Calculated properties

r²SCAN+rVV10 predicts that the reaction Ti-O + NH3 → Ti-NH2 + H-O of one molecule with one Ti-O bond in a-SrTiO3 (at one 1.98 Å bond picked for a low transition state and for a low product, with the attacked Ti bonded to 5 O, and the leaving O to 3 Ti and 1 Sr at angles of 96°, 107° and 156° to the bond, with the molecule beside it, before it reacts) (remark: a learned potential made the glass; other bonds change too) has a r(Ti_attacked–O_leaving) of 2.00 Å, an interatomic distance from the attacked Ti center to the N of the reacting molecule of 2.67 Å, an internuclear distance r from the transferred H to the N of the attacking molecule of 1.05 Å and an O···H distance (leaving atom to transferred atom) of 1.64 Å.